{"compound": "acidic Si–N hydrolysis (cluster: Si(CH3)2(NH2)-NHSiH3, model for: SiCN, etchant: aq. H3O⁺)", "system": "microsolvated by 3 extra waters, 1 mol/L etchant, associative route", "method": "r2SCAN-D4/SMD//B3LYP-D4", "remark": "this method missed its lab check; ωB97M-V's Si-N barriers are far below those from measured etch rates", "overall free-energy barrier ΔG‡ (25 °C, largest climb from the reactants or any earlier minimum) [kJ mol⁻¹]": 35.3, "log10 of the per-bond transition state theory rate in s⁻¹ at 25 °C in 1 M etchant": 6.6}
{"compound": "alpha-quartz SiO2", "space_group": "P3221", "system": "vacancy of Si next to interstitial H, charge +1, spin 1, about C1 symmetry, nucleus: Si with 4 O at 1.61 to 1.62 Å, 3.29 Å from the atom with the most spin", "method": "r2SCAN on HSE06 geometries", "atomic spin population (Voronoi partitioning) [electrons]": 0.000}